{"compound": "CoNi3Al2", "space_group": "Pmmm", "system": "spins up-up-down", "method": "MS0", "magnetic moment [μ_B/atom]": 0.2}
{"compound": "Co2Fe", "space_group": "Cmmm", "method": "PBEsol", "remark": "not the ground state", "formation energy from the elements [eV per atom]": 0.1}
{"compound": "MgBe4SSe4", "space_group": "R3m", "method": "PBEsol", "hole effective mass (harmonic mean over directions) [m_0]": 0.579}
{"compound": "BaFeN3", "space_group": "Pmc21", "method": "PET-OMat-S (machine-learned potential)", "wavenumber of the lowest-lying optical phonon at the Brillouin zone centre (negative if imaginary) [cm⁻¹]": -59.44}
{"compound": "LiF2H", "space_group": "R-3m", "system": "+4.5% biaxial strain parallel to (11-20)", "method": "LDA", "strain-induced change in total energy [meV per atom]": 14.73, "mean in-plane stress σ_∥ (positive = tensile) [GPa]": 6.875}
{"compound": "Au4W", "space_group": "I4/m", "method": "r2SCAN", "V/N [Å³/atom]": 17}
{"compound": "CaLaAuSSe2", "space_group": "Cmcm", "method": "HSE06", "calculated min. direct gap [eV]": 1.931}
{"compound": "WV2Ge2", "space_group": "P4/mbm", "method": "r2SCAN", "mass density [g/cc]": 10.01, "mean nearest-neighbor separation [angstrom]": 2.502, "lattice parameter along the a axis [angstrom]": 6.600, "cell parameter along the c axis [angstrom]": 3.282, "mean distance between the vanadium site and the 6 closest atoms [angstrom]": 2.548}
{"compound": "HRhS2", "space_group": "Pmn21", "method": "rev-vdW-DF2", "formation energy from the elements [eV per atom]": -0.4}
{"compound": "AlVCu", "space_group": "I4mm", "method": "PBEsol", "V/N [Å³/atom]": 13}
{"compound": "Hg5MgS3Te3", "space_group": "P3m1", "method": "MACE-MPA-0 (machine-learned potential)", "bulk modulus B [GPa]": 39}
{"compound": "PtCoRhTa", "space_group": "Pmmm", "system": "uniaxial [001] strain of -0.5%", "method": "PBEsol+SOC", "magnetic moment [μ_B/atom]": 0.2}